Simulation summary

amorphous InGaZnO4 (cooled at 270 K/ps), O atom (bonded to 2 In and 2 Zn at 1.98 to 2.27 Å), defect-free, quenched sample 5; r2SCAN with semicore states (remark: such values missed their lab check; a learned potential made the glass; the sign means little, as η is near 1); ¹⁷O NMR quadrupolar coupling parameter C_Q -1.19 MHz